| Formula | Space group | Method | Result |
|---|---|---|---|
| TaF5 | C2/m | r²SCAN+rVV10 | electrons per atom (filled shells, Ta 5d) 2.0; band centre from the valence band top (filled shells, Ta 5d) -2.90 eV; electrons per atom (filled shells, F 2p) 5.5; band centre from the valence band top (filled shells, F 2p) -1.52 eV |
| LaCu3Zn | I4mm | r2SCAN | electrons per atom (filled shells, Zn 3d) 10; band centre from the Fermi level (filled shells, Zn 3d) -7.45 eV |